First-principles data

clean Si(111)-2×2 with adatoms, reaction SiH3Cl(g) → SiH2Cl* + H* (dissociative adsorption; SiH2Cl goes to the Si rest atom and H to the Si adatom) at an adatom and the nearest rest atom (bare Si and bare Si), simulation box cross-sectional area: 1.54 nm2 / transition-state theory on HSE06-D3(BJ)//r2SCAN+rVV10 (remark: r2SCAN+rVV10 missed its lab check on barriers) / log10 of the reaction rate per free site (s⁻¹) from the gas phase at 1 Torr and 400 °C: 1.3 / log10 of the reaction rate per free site (s⁻¹) from the gas phase at 1 Torr and 600 °C: 1.5 / log10 of the reaction rate per free site (s⁻¹) from the gas phase at 1 Torr and 800 °C: 1.6 / log10 of the reaction rate per free site (s⁻¹) from the gas phase at 1 Torr and 1000 °C: 1.8 / base-10 log of the elementary-step rate constant, in s⁻¹, from the adsorbed initial state at 400 °C: 7.6 / base-10 log of the elementary-step rate constant, in s⁻¹, from the adsorbed initial state at 600 °C: 8.4